Computed values

Q: What does r²SCAN+rVV10 give for Tl₂CeNp₂Se₆ [C2/m, monoclinic]?
A: The nearest neighbours (Np–Se) is 2.88 Å, the nearest neighbours (Ce–Se) is 2.93 Å and the nearest neighbours (Tl–Se) is 3.29 Å.

Q: What does r²SCAN+U give for Tl₂NpF₆ [P4₂/mnm, tetragonal]?
A: The nearest neighbours (Np–F) is 2.17 Å and the nearest neighbours (Tl–F) is 2.67 Å.

Q: What does r²SCAN give for CaCu2Al3 [Cmcm]?
A: The nearest neighbours (Cu–Al) is 2.45 Å and the nearest neighbours (Ca–Al) is 3.24 Å.

Task: estimate the r²SCAN result for La7Y2 [P-62m].
Answer: nearest neighbours (La–Y) 3.57 Å and nearest neighbours (La–La) 3.62 Å

Q: What does r²SCAN give for cementite-type trinickel carbide?
A: The nearest neighbours (Ni–C) is 1.90 Å.

Q: What does r²SCAN give for La₆Cu₅Al [Cmmm, orthorhombic]?
A: The nearest neighbours (La–Cu) is 3.02 Å and the nearest neighbours (La–Al) is 3.24 Å.

Task: estimate the r²SCAN result for Pr4Y11S22 [C2/m].
Answer: nearest neighbours (Y–S) 2.66 Å and nearest neighbours (Pr–S) 2.92 Å

Q: What does r²SCAN give for IrPtSb₄ [P2₁/c, monoclinic]?
A: The nearest neighbours (Ir–Sb) is 2.64 Å and the nearest neighbours (Pt–Sb) is 2.69 Å.

Task: estimate the r²SCAN result for CeNH [F4̄3m, cubic].
Answer: nearest neighbours (Ce–H) 2.35 Å and nearest neighbours (Ce–N) 2.35 Å

Q: What does r²SCAN give for NbNi₆Cu₅ [P2/m, monoclinic]?
A: The nearest neighbours (Ni–Cu) is 2.45 Å, the nearest neighbours (Cu–Cu) is 2.46 Å and the nearest neighbours (Nb–Ni) is 2.50 Å.

Q: What does r²SCAN give for Y3Ni6Zn5 [Immm]?
A: The nearest neighbours (Ni–Zn) is 2.38 Å, the nearest neighbours (Ni–Ni) is 2.45 Å and the nearest neighbours (Y–Ni) is 2.74 Å.

Task: estimate the r²SCAN result for BaGe₂O₂N₂ [Pbcn, orthorhombic].
Answer: nearest neighbours (Ge–O) 1.73 Å, nearest neighbours (Ge–N) 1.84 Å and nearest neighbours (Ba–O) 2.80 Å